{"compound": "film of WC(10-10) on PbZrO3(001)", "method": "r²SCAN+rVV10", "remark": "this method failed a lab check: work of separation", "interfacial work of separation [J/m²]": 1.52}